Simulation summary

compound	space group	theory	result
ZnRh₆Ti₅	No. 71	r2SCAN	average Bader charge of Ti 1.48 e; average Bader charge of Rh -1.27 e; average Bader charge of Zn 0.23 e
Bi₄Al₂Ba₃	No. 15	r²SCAN+rVV10	incompressibility 30 GPa